DFT results

Ba2CuAsO (space group P21/m) was studied in SOGGA11, where its enthalpy of formation equals -1.29 eV/atom.
Within MS1, the (010) surface of ScVO4 (space group P2/c) (5.2 Å film) is found to have an EA of 4.71 eV.